DFT results

[RPBE on rescaled r2SCAN geometries] MoSi2 (I4/mmm), O trapped at a vacancy of Mo (remark: not checked against measurements): log₁₀ cv for 50% O trapping at 100 °C (cv in vacancies per host atom) = -42.9, log₁₀ cv for 50% O trapping at 400 °C (cv in vacancies per host atom) = -24.2, log₁₀ cv for 50% O trapping at 800 °C (cv in vacancies per host atom) = -15.6